Computed values

According to DFT (PBEsol), HfO8W2Zr (C222) has an electronic density of states near the Fermi level (within about 0.4 eV) of 0.430 states/eV per atom and a mixing energy relative to HfWO4 and ZrWO4 in the I-4m2 structure of -4.235 meV/atom.
At the r2SCAN+rVV10 level, a neutral O interstitial in GaB6As (C2) (32-atom cell) (remark: doubtful: the average over energy may be far from the value at the Fermi level itself, and can even change the other way) shows an electronic density of states near the Fermi level (within about 0.4 eV) of 0.054 states/eV per atom.